{"compound": "amorphous InGaZnO4 (cooled at 3 K/ps)", "system": "In atom (bonded to 5 O; 3.44 Å from the defect) at an O vacancy holding two H (charge 0; as two H on metals; the missing O was bonded to 3 In and 1 Zn; nearest metals Zn at 1.9 Å, In at 2.2 Å, In at 2.2 Å, In at 2.3 Å and Ga at 3.1 Å)", "method": "HSE06 on r2SCAN geometries", "remark": "such values missed their lab check, which had only other elements; a learned potential made the glass", "¹¹⁵In NMR quadrupolar coupling parameter C_Q [MHz]": 141}